DFT results

gas-phase electron-impact dissociative ionization e + TeOF2 → TeOF⁺ + F + 2e; B2GP-PLYP-D3(BJ)//ωB97X-D3(BJ) (remark: not checked against measurements); thermochemical threshold at 0 K 13.34 eV
the gas-phase dissociative electron attachment e⁻ + InMe(iPr) → In(iPr)⁻ + CH3; r²SCAN-D4//ωB97X-D3(BJ) (remark: not checked against measurements); thermochemical threshold at 0 K 0.73 eV
gas-phase dissociative electron attachment e⁻ + SbH2Me → SbHMe + H⁻; r²SCAN-D4//ωB97X-D3(BJ) (remark: not checked against measurements); thermochemical threshold at 0 K 2.05 eV
gas-phase dissociative attachment (e + NiO(OH) → OH + NiO⁻); ωB97M-V//ωB97X-D3(BJ) (remark: not checked against measurements; a ground state's spin is unsure); thermochemical threshold at 0 K 2.11 eV
the gas-phase dissociative ionization e⁻ + Pt(O2CH) → Pt + O2CH⁺ (rearranged) + 2 e⁻; PBE0-D3(BJ)//ωB97X-D3(BJ) (remark: not checked against measurements; a ground state's spin is unsure); thermochemical threshold at 0 K 10.57 eV
electron-impact ion-pair formation from gas-phase Lu(OH)2 yielding Lu(OH)⁺ and OH⁻; B2GP-PLYP-D3(BJ)//ωB97X-D3(BJ) (remark: not checked against measurements); thermochemical threshold at 0 K 9.32 eV
the gas-phase dissociative ionization e⁻ + SbHF2 → SbF2⁺ + H + 2 e⁻; r²SCAN-D4//ωB97X-D3(BJ) (remark: not checked against measurements); thermochemical threshold at 0 K 11.33 eV
the gas-phase dissociative ionization e⁻ + P(NH2)2 → P(NH2)⁺ + NH2 + 2 e⁻; CCSD(T)//ωB97X-D3(BJ) (remark: not checked against measurements); thermochemical threshold at 0 K 10.74 eV
gas-phase dissociative ionization e⁻ + SnEtCl2 → SnCl2 + C2H5⁺ + 2 e⁻; CCSD(T)//ωB97X-D3(BJ) (remark: not checked against measurements); thermochemical threshold at 0 K 8.94 eV
gas-phase dissociative attachment (e + TiF(OH)3 → OH + TiF(OH)2⁻); B2GP-PLYP-D3(BJ)//ωB97X-D3(BJ) (remark: not checked against measurements); thermochemical threshold at 0 K 4.20 eV
BrF2 + F⁻ channel of DEA to gaseous BrF3; B2GP-PLYP-D3(BJ)//ωB97X-D3(BJ) (remark: not checked against measurements); thermochemical threshold at 0 K -1.12 eV
gas-phase dissociative ionization e⁻ + Me2NNH2 → NMe2⁺ + NH2 + 2 e⁻, parent molecule: 1,1-dimethylhydrazine; B2GP-PLYP-D3(BJ)//ωB97X-D3(BJ) (remark: this method's mean absolute error is over its lab check's limit; a ground state's spin is unsure; the ion is taken intact, though it has a lower isomer); thermochemical threshold at 0 K 11.30 eV